DFT results

Rb$_{2}$HOCl (P2$_{1}$/m) by SevenNet-l3i5 (machine-learned potential) => formation enthalpy -1.56 eV/atom
Ba$_{2}$NiGe (R3m) by PET-OMat-S (machine-learned potential) => formation enthalpy -0.35 eV/atom
HfPdBi (P$\bar{6}$2m) by N12 => formation enthalpy -0.28 eV/atom
Zr$_{6}$AlAs$_{2}$ (P$\bar{6}$2m) by PET-OMat-S (machine-learned potential) => formation enthalpy -0.71 eV/atom
KHoS$_{2}$ (R$\bar{3}$m) by SOGGA (remark: not the ground state; doubtful: it includes the strain energy of another functional's geometry) => formation enthalpy -1.80 eV/atom
La3Ga2Ge4 (C2/m) by DFT (r2SCAN) => formation enthalpy -0.80 eV/atom
CaCu$_{2}$Al (P6$_{3}$/mmc) by PET-OMAD-S (machine-learned potential) => formation enthalpy -0.24 eV/atom
Pt3CuAl6 (P3m1) by optB88-vdW (remark: doubtful: it includes the strain energy of another functional's geometry) => formation enthalpy -0.82 eV/atom
Sr2CuGa (R3m) by WC (remark: doubtful: it includes the strain energy of another functional's geometry) => formation enthalpy -0.24 eV/atom
BaGaAlS4 (P4/nbm) by DFT (r2SCAN) => formation enthalpy -1.57 eV/atom
HfZr$_{5}$P$_{2}$As$_{2}$ (Cm) by DFT-PBEsol => formation enthalpy -1.01 eV/atom
SrPdInGa3 (Cmcm) by PET-OMat-S (machine-learned potential) => formation enthalpy -0.47 eV/atom
Ni$_{9}$Ag$_{2}$AuC$_{3}$ (P$\bar{3}$m1) by SevenNet-0 (machine-learned potential) => formation enthalpy 0.07 eV/atom
Sr2IrZn (R3m) by r2SCAN+SOC (remark: doubtful: it includes the strain energy of another functional's geometry) => formation enthalpy -0.33 eV/atom
Sr$_{3}$BeN$_{2}$O (P4/mmm) by MACE-MPA-0 (machine-learned potential) => formation enthalpy -1.43 eV/atom
BaInAlTe$_{4}$ (P4/nbm) by DFT (r2SCAN) => formation enthalpy -1.03 eV/atom